Simulation summary

Task: estimate the r²SCAN result for SrPtSb (P-6m2) (+1.5% biaxial strain in the (0001) plane) (remark: without LO-TO splitting).
Answer: highest zone-center phonon frequency 170 cm-1

Task: estimate the SevenNet-l3i5 (machine-learned potential) result for CsBa2PCl2 (P-6m2, hexagonal).
Answer: lowest optical phonon at the zone centre (negative if imaginary) 28.89 cm⁻¹